Compound & Symmetry & Theory & Anisotropy constant K [MJ/m³] & Magneto-crystalline anisotropy energy E$_{MCA}$ [meV per magnetic atom] \\
\hline
MnPt2Sn4 & R-3m & r2SCAN + spin-orbit coupling & -0.097 & -0.092 \\